According to PET-OMat, anharmonic (SCPH), at 300 K, on a structure that the potential relaxed and DFT didn't, Pt₂Ba₂BCl₂ in I4/mmm (temperature: 300) has a volume at 300 K from SCPH with a machine-learned potential of 25.46 Å³ per atom.